Task: estimate the r2SCAN meta-GGA result for the SrCr2As2(103) surface (space group No. 139) (top layer Cr, then As).
Answer: average surface stress (f_xx + f_yy)/2 (positive in tension) 0.9 N/m